DFT results

Calculations on Cd2GeSe4 in Aem2 with MACE-MPA-0 (machine-learned potential) yield a transverse speed of sound in a polycrystal of 1.508 km/s and an elastic Debye temperature of 163.9 K.
With r2SCAN meta-GGA, we obtain for SbInO3 in Pnma a transverse speed of sound in a polycrystal of 2.891 km/s and an elastic Debye temperature of 403.8 K.